orthorhombic sodium chromium oxide (Na₂CrO₃) (Cmc2₁) by r2SCAN+U (remark: the magnetic order is undecided) -> magnetic moment 0.3 μB per atom